Q: What does r2SCAN+rVV10 give for ClCs4I3 [Cmmm]?
A: The electron mass (along a) is 0.37 m_e, the electron mass (along b) is 0.38 m_e and the electron mass (along c) is 0.38 m_e.

Task: estimate the DFT-r2SCAN result for Ba2Ga3Zn [Cm].
Answer: states at the Fermi level per eV per atom of its element (Ba 5d) 0.50, states at the Fermi level per eV per atom of its element (Zn 3d) 0.011, states at the Fermi level per eV per atom of its element (Ga 4s) 0.025 and states at the Fermi level per eV per atom of its element (Ga 4p) 0.57

Task: estimate the r2SCAN+U result for MnGeTeO6 [P312].
Answer: gap slope with pressure -22.3 meV/GPa, computed gap slope with log volume 2.85 eV, computed least direct gap slope with log volume 2.94 eV, log moment slope with log volume 0.05 and hydrostatic bulk modulus 128 GPa

Q: What does DFT-r2SCAN give for La3OPd [Pnma]?
A: The permittivity at 633 nm (ε1) is -7.6 and the permittivity at 633 nm (ε2) is 14.